amorphous InGaZnO4 of low density (5.53 g/cm³), Ga atom (bonded to 4 O; to 5 O without the defect; 2.28 Å from the defect) at an O vacancy (charge +2; the missing O was bonded to 2 Ga and 2 Zn; nearest metals Zn at 2.1 Å, Ga at 2.3 Å, Ga at 2.4 Å, Zn at 2.4 Å and Ga at 2.9 Å) / HSE06 on r²SCAN geometries (remark: such values missed their lab check; a learned potential made the glass) / ⁷¹Ga quadrupolar coupling constant C_Q 31.8 MHz